Q: What does HSE06 give for near-interfacial O_i defect in an a-HfO2/a-In2O3 stack (1.7 Å into the amorphous HfO2 from interface 2, bonded to 2 In + 1 O at charge +2, bonded to 2 Hf + 1 In at charge -2) (remark: one site in one model; a metastable level; includes a wider rearrangement of the stack; the defect moves or rebonds away from this site; not converged with the cell's size; this method missed its lab check)?
A: The transition level above valence band of amorphous In2O3 (-1/-2) is 1.14 eV, the transition level below conduction band of amorphous In2O3 (-1/-2) is 0.90 eV, the transition level above valence band of amorphous HfO2 (-1/-2) is 1.15 eV and the transition level below conduction band of amorphous HfO2 (-1/-2) is 4.41 eV.